Calculations on the band of the C-C stretch of CH bonded to two C and Ru (mixed with the bend of CH bonded to two C and Ru; the higher in wavenumber of 2 such; 2 modes per cell) at the reacting site before the step O-Ru(C5H5)* + HCOOH → O-Ru(O2CH)* + CpH (earlier: RuCp2 binds at O-H and loses Cp as CpH) on α-cristobalite SiO2(101) with 4.9 single silanols per nm² (1.6 nm² cell) with rev-vdW-DF2 (remark: not checked against measurements) yield an IR intensity per cell with the field normal to the surface of 0.6 km/mol.